Simulation summary

* silica in P3<sub>1</sub>21, α-quartz structure, uniaxial strain perpendicular to the (10-10) plane, in-plane lattice parameters fixed: r²SCAN (remark: not checked against measurements) ratio of the ideal strength to the longitudinal modulus 0.682